Simulation summary

| formula | symmetry | system | method | result |
|---|---|---|---|---|
| intermetallic PdCo3 | P63/mmc, No. 194 | 120° spin configuration | PBEsol | density of states within about 0.2 eV of the Fermi level 2.672 states/eV per atom; largest spin moment on one atom 1.050 μB; energy relative to the parallel start 338.5 meV per Co atom |
| strontium zirconium antimonide (SrZrSb) | I4/mmm, No. 139 | biaxially strained by +3.6% in the (001) plane | r2SCAN | density of states within about 0.2 eV of the Fermi level 0.998 states/eV per atom; energy relative to the unstrained cell 21.09 meV/atom; mean in-plane stress, positive in tension 3.007 GPa |